Computed values

RbTl2InBr4 (P2/m), neutral In vacancy, 32-atom cell, from the pure elements by r²SCAN (remark: doubtful: it includes the strain energy of another functional's geometry) -> E_form 0.87 eV
alpha-molybdenum diboride, Sb_{Mo}, substituted fraction x = 1/18 by HSE -> substitution energy E_sub 6.19 eV
Rb2KTeH (P4/mmm), As_{Te}, substituted fraction x = 1/8 by r2SCAN+D4 -> calculated largest spacing between adjacent energy levels near the Fermi level 1.653 eV, calculated HOMO-LUMO gap 0.689 eV
Ti2CoPd (P4/mmm) by r²SCAN -> electronic density of states near the Fermi level (within about 0.4 eV) 0.960 states/eV per atom, spin polarization P close to the Fermi level 13.09 %, maximum local spin moment 1.377 μB
Y2MnPt3Si4 (P-4m2) by GGA-PBEsol -> electronic density of states near the Fermi level (within about 0.4 eV) 0.540 states/eV per atom
Ti3Cu2O (P4_132), (001) surface plane, 10.0 Å thin film by HSE -> calculated E_gap 0.00 eV
SnSe2 (tin diselenide), Bi_{Se} in a sheet, substituted fraction x = 1/24 by rev-vdW-DF2 (remark: doubtful: it includes the strain energy of another functional's geometry) -> substitution energy E_sub 1.72 eV
Mn3CuFe2Ge6 (C2/m) by PET-OMat-S (machine-learned potential) -> cell volume per atom 14.9 A^3/atom
CaBiS2Br (C2/m), (010) surface plane, 4.0 Å thin film by HSE12 -> calculated smallest valence-to-conduction band gap at the same k-point 3.772 eV
V2OF4 (P-1), Vac_{O}^0, 28-atom supercell, elemental reference states by HSE -> E_form 3.99 eV
TaNbMoMn (P4mm), (110) surface plane, 11.0 Å thin film by r²SCAN (remark: doubtful: the cells may be in different spin or electronic states, so their differences needn't come from the stated change) -> mean NN distance 2.616 angstrom, slab thickness d between the centres of the outermost atoms 8.971 angstrom, separation of the closest pair of atoms 2.476 angstrom
Y6RhZn5 (Cmmm), (010) surface plane, 22.2 Å thin film by optPBE-vdW -> electronic density of states near the Fermi level (within about 0.2 eV) 0.799 states/eV per atom
CaPtIn5 (P4/mmm), Cd_{In} (11-fold site), substituted fraction x = 1/20 by MACE-MPA-0 (machine-learned potential) -> substitution energy E_sub 0.08 eV
CuSnBiSe3 (P2_1/m), V_{Sn}^0, 24-atom supercell, elemental reference states by PET-OMat-S (machine-learned potential) -> E_form 0.83 eV
La2TiIr4P3 (P-4m2), neutral Ar interstitial, 30-atom cell, from the pure elements by SevenNet-0 (machine-learned potential) -> E_form 3.25 eV
HfNbZn2 (P4/mmm), V_{Zn}^0, 32-atom supercell, elemental reference states by MACE-MPA-0 (machine-learned potential) -> E_form 2.10 eV